Calculated properties

Cd₃S₃SeZn in P4/mmm was studied in r²SCAN, where its volume equals 20.1 Å³/atom.
C₈H₁₈N₂Se₄ in C2/m was studied in r2SCAN+D3(BJ)-ATM, where its volume equals 11.8 Å³/atom.
Ag₃Cd₃Mg₂ in P-6m2 (uniaxially strained by -0.8% along [1-100]) was studied in PBEsol, where its volume equals 18.3 Å³/atom.
Within PET-OMAD-S (machine-learned potential), CuGa₄Ir₃La₂ in P-4m2 (+2% biaxial strain parallel to (110)) is found to have a volume of 18.5 Å³/atom.
Within PET-OMAD-S+D3(BJ) (machine-learned potential), Al₂Ru in I4/mmm (uniaxially strained by +1% along [110]) is found to have a volume of 13.3 Å³/atom.
Within HSE06, CdNaPS₄ in I-4 is found to have a volume of 27.0 Å³/atom.
Within PBEsol, FeRh₂Ti₃ in P4/mmm is found to have a volume of 13.7 Å³/atom.
Within PBEsol, HgSSe₂Zn₂ in Cmc2₁ is found to have a volume of 23.3 Å³/atom.